* ScYAs(101) in P4/nmm, #129, slab thickness = 10.8 Å: HISS E_vac − EF 2.8 eV
* MgPd3Cu2 in P-3m1, (10-10) surface, 3.7 Å film: r²SCAN+SOC (remark: doubtful: the k-mesh, or the interpolation on it, may be too coarse) E_vac − EF 4.7 eV
* WRu4Al3 in I4/mmm, (100) surface, 10.6 Å film: r²SCAN+SOC E_vac − EF 4.9 eV
* CuCo5(11-20) in P-6m2, #187, slab thickness = 6.2 Å: PBEsol E_vac − EF 4.6 eV
* AgLa2Sr(110) in P4mm, #99, slab thickness = 10.6 Å: HSE03 E_vac − EF 2.7 eV
* AlGa2Mn3(100) in Cmmm, #65, slab thickness = 3.8 Å: HISS (remark: doubtful) E_vac − EF 4.1 eV
* Pd7GaAs2 in I4/mmm, (100) surface, 3.9 Å film: WC E_vac − EF 4.6 eV
* ZnMg2O3, thin film exposing the (001) face, thickness ≈ 13 Å, indexed as {100} in the underlying cubic cell, Hg substituted for the outermost Zn: PBEsol E_vac − EF 3.5 eV
* Ag7Al3 in Pmm2, (110) surface, 4.7 Å film: r²SCAN+D3(BJ) E_vac − EF 4.4 eV
* SnNiAuIn(010) in C2/m, #12, slab thickness = 8.3 Å: SOGGA E_vac − EF 4.3 eV
* La2AlSi in Pmc21, (010) surface, 6.1 Å film: HISS+SOC E_vac − EF 3.2 eV
* FeBa3Sb2O6(10-10) in P-3m1, #164, slab thickness = 15.0 Å: HSE06 (remark: not the ground state; doubtful: the cells may be in different spin or electronic states, so their differences needn't come from the stated change) E_vac − EF 2.6 eV
* GaAu5Sc6(010) in Cmmm, #65, slab thickness = 14.3 Å: HISS E_vac − EF 3.8 eV
* vanadium(III) oxide(100) in C2/m, #12, slab thickness = 19.9 Å: EV93 E_vac − EF 4.3 eV [experimental value: V2O3 (R-3c): work function = 4.9 eV (average for clean surface)]
* PoSe3 in Im-3m, (001) surface, 14.7 Å film: HSE06 (remark: doubtful) E_vac − EF 5.3 eV
* Sn3Ni2RhLa3(10-10) in P-62m, #189, slab thickness = 12.8 Å: HSE06 E_vac − EF 2.7 eV
* GaRhSe3, Sn_Ga defect in a sheet, substitution level 1/4: HSE06 (remark: doubtful) E_vac − EF 5.2 eV
* Ti2Ga5 in P4/mbm, (100) surface, 18.1 Å film: HSE06 E_vac − EF 3.9 eV
* Co5Hf4Y(110) in P4/mmm, #123, slab thickness = 8.9 Å: HSE12s (remark: doubtful) E_vac − EF 3.9 eV
* Ag5ZrSc4(110) in P4/mmm, #123, slab thickness = 9.5 Å: r2SCAN E_vac − EF 3.7 eV
* SrLaZn2Si2 in P-3m1, (11-20) surface, 6.3 Å film: TASK E_vac − EF 3.3 eV
* Ag5Se4 in I4/m, (001) surface, 8.6 Å film: BEEF-vdW E_vac − EF 5.5 eV
* AuScY2(010) in Imm2, #44, slab thickness = 5.1 Å: LDA E_vac − EF 3.4 eV
* AuPd5(100) in C2/m, #12, slab thickness = 9.0 Å: AM05 E_vac − EF 5.2 eV
* HfZrTaS6 in P312, sheet, 1 layer: r²SCAN+D3(BJ) E_vac − EF 5.3 eV
* HfCoAl in P-62m, (10-10) surface, 5.9 Å film: PBEsol E_vac − EF 3.7 eV
* GaPtZr4(100) in I422, #97, slab thickness = 10.0 Å: rev-vdW-DF2 E_vac − EF 3.5 eV
* TaNbSi in Fmmm, (110) surface, 8.8 Å film: optB88-vdW E_vac − EF 4.2 eV
* Rh3NbTi2(110) in P4/mmm, #123, slab thickness = 4.1 Å: HSEsol+SOC E_vac − EF 4.2 eV
* MnIr2Te6, thin film exposing the (010) face, about 8 Å thick, orientation given in the ordered crystal's axes, with ruthenium in place of the outermost iridium: r2SCAN E_vac − EF 4.8 eV
* Ti5Si(100) in Cmmm, #65, slab thickness = 3.9 Å: BEEF-vdW E_vac − EF 3.9 eV
* AgAuPdCa(100) in I-4m2, #119, slab thickness = 6.3 Å: HISS E_vac − EF 3.4 eV